Computed values

## HfZr₃Ge₂N₂ (P3m1, trigonal)
DFT (PBEsol) results
density of states within about 0.2 eV of the Fermi energy: 0.389 states/eV per atom
Voigt–Reuss–Hill shear modulus: 87.43 GPa
Hill Young's modulus EH: 224.2 GPa
elastic constant C11: 254.4 GPa
elastic constant C12: 104.4 GPa
elastic constant C13: 140.0 GPa

## Mg₄LaCd (P4/mmm, tetragonal)
HISS results
remark: doubtful
density of states within about 0.2 eV of the Fermi energy: 0.406 states/eV per atom

## PdNiSi₂ (Pmc2₁, orthorhombic)
r²SCAN+SOC results
density of states within about 0.2 eV of the Fermi energy: 0.237 states/eV per atom

## InGaAsSb (P4mm, tetragonal), -0.75% (001) biaxial strain
DFT (r2SCAN) results
density of states within about 0.2 eV of the Fermi energy: 0.340 states/eV per atom
Fermi velocity averaged over the Fermi surface: 8.524 10⁵ m/s
ħω_p (directional average): 5.488 eV
Drude ħω_p (ab-plane component): 6.555 eV
ωp ∥ c: 2.098 eV
direction-averaged ρλ: 16.12 10⁻¹⁶ Ω m²

## MoPt2 (Immm), -1.6% biaxial strain in the (100) plane
r²SCAN+SOC results
density of states within about 0.2 eV of the Fermi energy: 0.597 states/eV per atom
Fermi velocity averaged over the Fermi surface: 5.108 10⁵ m/s
total energy per atom referenced to zero strain: 13.80 meV/atom
average in-plane stress (tensile positive): -9.289 GPa

## CaZnCN (P4/nmm, tetragonal)
DFT (PBEsol) results
density of states within about 0.2 eV of the Fermi energy: 0.229 states/eV per atom

## PtNiGeSi (Pmm2), at 7.5 GPa
SOGGA results
density of states within about 0.2 eV of the Fermi energy: 0.242 states/eV per atom
Fermi velocity averaged over the Fermi surface: 6.343 10⁵ m/s

## YZnGa₃ (I4mm, tetragonal)
hybrid DFT (HSE06) results
density of states within about 0.2 eV of the Fermi energy: 0.169 states/eV per atom

## TaAl (P6₃/mmc, hexagonal)
MS2 results
density of states within about 0.2 eV of the Fermi energy: 0.474 states/eV per atom
Fermi velocity averaged over the Fermi surface: 5.912 10⁵ m/s

## SnGe₇C₂ (I-4m2, tetragonal), +2% biaxial strain parallel to (100), zero out-of-plane strain
GFN1-xTB (tight binding) results
density of states within about 0.2 eV of the Fermi energy: 0.200 states/eV per atom
total energy per atom referenced to zero strain: 8.610 meV/atom
average in-plane stress (tensile positive): 3.435 GPa

## AlPt (Pm-3m, cubic), at the lattice parameters of ScPt
DFT (PBEsol) results
density of states within about 0.2 eV of the Fermi energy: 0.385 states/eV per atom

## Y₄RuAg₃ (P4/mmm, tetragonal)
DFT (r2SCAN) results
density of states within about 0.2 eV of the Fermi energy: 0.690 states/eV per atom

## NbAsP (P4/nmm, tetragonal)
DFT (LDA) results
density of states within about 0.2 eV of the Fermi energy: 0.406 states/eV per atom

## Y₂AuAg₃ (P4mm, tetragonal)
PBEsol+SOC results
density of states within about 0.2 eV of the Fermi energy: 0.396 states/eV per atom

## YPt5 (F-43m)
hybrid DFT (HSE06) results
density of states within about 0.2 eV of the Fermi energy: 0.543 states/eV per atom

## Ti2HfNbC4 (P4mm), on the lattice of Ti2TaNbC4
hybrid DFT (HSE06) results
density of states within about 0.2 eV of the Fermi energy: 0.167 states/eV per atom